Simulation summary

cotunnite-type ZrO2 in Pnma
functional: AFQMC on the volume (against r2SCAN)
volume correction ΔV/V from AFQMC: -1.2 %

Ti4Mn2SiC5 in P63/mmc
functional: DFT-r2SCAN
incompressibility: 227 GPa

Sc5C3As in Cmcm
functional: DFT-r2SCAN
volume: 15.5 Å³/atom

La2ScN3 in P-3m1
functional: DFT-r2SCAN
volume: 16.1 Å³/atom

S in P4/n
functional: DD-RSH-CAM
calculated bandgap: 4.33 eV
experimental value: S (Fddd): band gap = 2.6 eV (300 K)

MoAlCN in P63mc
functional: DFT-r2SCAN
heat of formation: -0.57 eV atom⁻¹

α-PbF2 in Pnma
functional: DFT-r2SCAN
shear modulus μ: 17 GPa
tensile modulus: 46 GPa
experimental value: PbF2 (β, Fm-3m): shear modulus = 22.7 GPa, Young's modulus = 60.6 GPa

Mn2WSi(331) in Fm-3m, non-spin-polarized
functional: DFT-r2SCAN
γ_surf: 3.41 J/m^2

Nb2HgZn2Al2Si2 in Cmcm
functional: DFT-r2SCAN
volume: 16.2 Å³/atom

TiRuO4 in P2/c
functional: DFT-r2SCAN
magnetic moment per atom: 0.00 μB per atom

CaLaThB3N6 in P-1
functional: G0W0 with the Wannier-Mott model (from r2SCAN)
remark: with the binding by the Wannier-Mott model
lowest zero-momentum exciton energy E_X (G0W0/BSE): 3.08 eV

BaRh2SiS6 in C2
functional: DFT-r2SCAN
magnetic moment per atom: 0.00 μB per atom

VCoRuSi in P4/nmm, (113) surface
functional: DFT-r2SCAN
workfunction: 4.38 eV

Mn2CoGa in Cmcm
functional: DFT-r2SCAN
shear modulus μ: 73 GPa
tensile modulus: 181 GPa

MgCoTe3 in Pmn21
functional: r2SCAN+rVV10
maximum on-site magnetic moment: 1.52 μ_B
magnitude of the spin polarisation P at the Fermi energy: 85 %

ZnInTe in P3m1
functional: r2SCAN+rVV10
heat of formation: -0.28 eV atom⁻¹

MoTcO5 in P-62m
functional: r2SCAN+U
remark: the magnetic order is undecided
maximum on-site magnetic moment: 0.54 μ_B
net magnetization: 0.04 T

MnSnVO6 in Pca21
functional: r2SCAN+U+rVV10
remark: the magnetic order is undecided
maximum on-site magnetic moment: 3.17 μ_B
net magnetization: 0.49 T
FM stabilisation energy against the most favourable competing order: 0.0 meV per magnetic atom

Li5BiO in Pna21
functional: DFT-r2SCAN
calculated density: 4.04 g/cc
decomposition energy ΔE_d (compound minus competing phases): 18 meV per atom
energy of cohesion: 3.05 eV atom⁻¹

Mn2WF7 in C2
functional: r2SCAN+U
incompressibility: 59 GPa

CsZr3F13 in R-3m
functional: r2SCAN+rVV10
incompressibility: 44 GPa

Cr2Se2S in Pna21
functional: r2SCAN+rVV10 fit to orders
magnon band width W_mag (fit to spin configurations): 116 meV
Curie–Weiss temperature Θ_CW from exchange parameters fitted to magnetic orderings: 477 K
MFA Curie temperature from a fit to different magnetic orderings: 477 K
spin-wave stiffness D from energy mapping: 230 meV Å²

MgPNS2 in P41
functional: r2SCAN+rVV10
calculated density: 1.92 g/cc
energy of cohesion: 4.13 eV atom⁻¹

Mo2O3 in R-3c, plane: (0 0 1), along: 1 0 0
functional: DFT-r2SCAN
theoretical shear strength of the (001) planes in the a direction: 32.6 GPa
shear strain at peak stress: 18 %

β-Mg3As2 in P-3m1
functional: diffusion Monte Carlo on cohesion (with LDA's fixed nodes, against r2SCAN)
DMC correction to the cohesive energy: -0.13 eV atom⁻¹

CoThCl6 in P21/c
functional: r2SCAN+U+rVV10
remark: the magnetic order is undecided
maximum on-site magnetic moment: 2.68 μ_B
net magnetization: 0.17 T
FM stabilisation energy against the most favourable competing order: 0.0 meV per magnetic atom

AgAuRu2Se5 in Cm
functional: r2SCAN+rVV10
volume: 19.4 Å³/atom

Ni2Co2SeS7 in P1
functional: DFT-r2SCAN
shear modulus μ: 67 GPa
tensile modulus: 164 GPa

SnGeSeS(100) in P21/m
functional: r2SCAN+rVV10
γ_surf: 0.23 J/m^2

HfNiAs2 in P-3m1
functional: r2SCAN+rVV10
heat of formation: -0.72 eV atom⁻¹

Cr2WSe5 in P63
functional: r2SCAN+rVV10
remark: the magnetic order is undecided
maximum on-site magnetic moment: 3.08 μ_B
net magnetization: 0.41 T
magnitude of the spin polarisation P at the Fermi energy: 77 %
FM stabilisation energy against the most favourable competing order: 0.0 meV per magnetic atom

MgPo(210) in Fm-3m
functional: DFT-r2SCAN
γ_surf: 0.32 J/m^2